{"formula": "Mn2RhPt", "sg": "P4/mmm", "xc": "r²SCAN", "avg. Bader charge (Mn) [e]": 0.86, "avg. Bader charge (Rh) [e]": -0.61, "avg. Bader charge (Pt) [e]": -1.10}
{"formula": "C9H4I2OS2", "sg": "P21/c", "xc": "r²SCAN+rVV10", "avg. Bader charge (C) [e]": -0.05, "avg. Bader charge (H) [e]": 0.13, "avg. Bader charge (O) [e]": -1.19, "avg. Bader charge (S) [e]": 0.34, "avg. Bader charge (I) [e]": 0.23}
{"formula": "LaPdAs", "sg": "P63/mmc", "xc": "r²SCAN", "avg. Bader charge (La) [e]": 1.66, "avg. Bader charge (Pd) [e]": -0.66, "avg. Bader charge (As) [e]": -1.00}
{"formula": "La5Mg4Zn4", "sg": "I4/m", "xc": "r²SCAN", "avg. Bader charge (La) [e]": 0.95, "avg. Bader charge (Mg) [e]": 0.99, "avg. Bader charge (Zn) [e]": -2.18}
{"formula": "Ti2Ni9Pt", "sg": "P4/mmm", "xc": "r²SCAN", "avg. Bader charge (Ti) [e]": 1.45, "avg. Bader charge (Ni) [e]": -0.25, "avg. Bader charge (Pt) [e]": -0.67}
{"formula": "MoIr3Al2", "sg": "P4/mmm", "xc": "r²SCAN", "avg. Bader charge (Mo) [e]": 0.96, "avg. Bader charge (Ir) [e]": -1.84, "avg. Bader charge (Al) [e]": 2.29}
{"formula": "CrAl3", "sg": "C2/m", "xc": "r²SCAN", "avg. Bader charge (Cr) [e]": -0.29, "avg. Bader charge (Al) [e]": 0.10}
{"formula": "NaMnUSe4", "sg": "Imma", "xc": "r²SCAN+rVV10", "avg. Bader charge (Na) [e]": 0.84, "avg. Bader charge (Mn) [e]": 1.20, "avg. Bader charge (U) [e]": 1.99, "avg. Bader charge (Se) [e]": -1.01}
{"formula": "Ti5FeSb3", "sg": "P63/mcm", "xc": "r²SCAN", "avg. Bader charge (Ti) [e]": 1.07, "avg. Bader charge (Fe) [e]": -0.83, "avg. Bader charge (Sb) [e]": -1.51}
{"formula": "RbK2Rh3F12", "sg": "R-3m", "xc": "r²SCAN", "avg. Bader charge (Rb) [e]": 0.91, "avg. Bader charge (K) [e]": 0.93, "avg. Bader charge (Rh) [e]": 1.69, "avg. Bader charge (F) [e]": -0.65}
{"formula": "Zr5SnP2", "sg": "I4/mcm", "xc": "r²SCAN", "avg. Bader charge (Zr) [e]": 1.13, "avg. Bader charge (Sn) [e]": -1.91, "avg. Bader charge (P) [e]": -1.86}
{"formula": "chlorine dioxide", "sg": "Pbca", "xc": "r²SCAN+rVV10", "avg. Bader charge (Cl) [e]": 1.73, "avg. Bader charge (O) [e]": -0.87}